the gas-phase dissociative ionization e⁻ + GeMe2F → GeMe2⁺ + F + 2 e⁻ | B2GP-PLYP-D3(BJ)//ωB97X-D3(BJ) (remark: not checked against measurements) | thermodynamic energy threshold E_thr at 0 K 12.18 eV
amorphous mixed oxide of indium, gallium and zinc in the atomic proportions 5:1:3, In atom (with a share of the trapped electrons; neighbours O at 2.09, 2.12 and 2.24 Å; nearest metal In at 2.98 Å; 1.62 Å from the defect) at an O vacancy (charge 0; the missing O was bonded to 2 In, 1 Ga and 1 Zn; nearest metals In at 1.6 Å, In at 2.0 Å, Zn at 2.5 Å, Ga at 2.8 Å and Zn at 3.6 Å) | r²SCAN (remark: such values missed their lab check, which had only other elements; a learned potential made the glass) | ¹¹⁵In quadrupole coupling C_Q (eQV_zz/h) 233 MHz | quadrupolar asymmetry 0.77
tungsten semicarbide in P-31m, no. 162, ruthenium interstitial migration | HSE06 on r²SCAN geometries (remark: not checked against measurements; a hybrid on so coarse a k-mesh is unreliable in a metal) | migration barrier within the (001) plane 0.77 eV
gaseous SiH2ClI, name: chloroiodosilane | r²SCAN-D4//ωB97X-D3(BJ) (remark: this method's mean absolute error is over its lab check's limit) | vertical ionization energy 9.79 eV
gas-phase dissociative ionization e⁻ + BCl(NMe3) → BCl⁺ + NMe3 + 2 e⁻ | PBE0-D3(BJ)//ωB97X-D3(BJ) (remark: not checked against measurements) | thermodynamic energy threshold E_thr at 0 K 10.33 eV
aqueous species MoO(O2)2(OH)⁻, roughly pentagonal pyramidal, singlet, ligand bound by 4 O; ligand, in any protonation state: peroxide | ωB97M-V/SMD//B3LYP-D4 with no outer waters | energy of the highest occupied molecular orbital -9.580 eV | LUMO eigenvalue (state may have diffuse character) 0.814 eV | continuum solvation energy -250.2 kJ mol⁻¹ | dipole moment about the center of mass 2.64 D
SiFCH3* → CH3* + SiF* on Si-terminated tetragonal WSi2(112) | harmonic transition-state theory on optB88-vdW//rev-vdW-DF2 (remark: the same calculation in rev-vdW-DF2 missed its lab check on barriers) | log10(k1/s⁻¹), forward step, T = 200 °C -1.4 | log10(k1/s⁻¹), forward step, T = 300 °C 1.1 | log10(k1/s⁻¹), forward step, T = 400 °C 2.8
the aqueous conversion of [Bi(OH)3] (trigonal pyramidal, singlet) to [Bi(OH)3(H2O)] (seesaw, singlet), balanced by liquid water | LC-ωPBE-D3(BJ)/SMD//B3LYP-D4 with no outer waters (remark: not checked against measurements) | Gibbs energy change under standard-state conditions at 25 °C 11.0 kJ mol⁻¹
SiBr4⁻(g) → SiBr3(g) + Br⁻(g) | ωB97M-V//ωB97X-D3(BJ) (remark: not checked against measurements) | dissociation energy D_0 1.71 eV
rutile germanium oxide, B_Ge center | r²SCAN with HSE06 band edges + a polaron self-interaction correction (remark: such peaks were too low in GaN; this method missed its lab check on levels) | peak emission energy Eem for electron capture at charge 0 (if radiative) 1.26 eV
single Sn atom on freestanding 1T-SnS2 monolayer with one S vacancy in the top S layer | HSE06+rVV10 on r²SCAN+rVV10 geometries (remark: the same calculation in r2SCAN+rVV10 missed its lab check; a site away from the opening is lower) | Eb at the lowest-energy site, relative to the free atom (positive = bound) 3.52 eV | energy change from an adatom on the pristine sheet to the most stable site -1.24 eV
the gas-phase protolysis ScCl3 + HN(CH3)2 → Sc(N(CH3)2)Cl2 + HCl | collision-limit rate theory on r²SCAN-D4//ωB97X-D3(BJ) (remark: the same calculation in ωB97M-V missed its lab check on rates; no saddle was found, and the real rate may be far lower; the pair may be trapped as a complex) | log10 k∞ at 100 °C (upper limit, k∞ in cm³ molecule⁻¹ s⁻¹) -21.2 | log10 k∞ at 200 °C (upper limit, k∞ in cm³ molecule⁻¹ s⁻¹) -18.9 | log10 k∞ at 300 °C (upper limit, k∞ in cm³ molecule⁻¹ s⁻¹) -17.3 | log10 k∞ at 400 °C (upper limit, k∞ in cm³ molecule⁻¹ s⁻¹) -16.2